DFT (r2SCAN) gives orthorhombic LuHO (lutetium oxyhydride) (Pnma, orthorhombic) a net moment of 0.00 μB/atom.
hybrid DFT (HSE06) predicts that Be2GeO4 (I-42d) has a net moment of 0.00 μB/atom.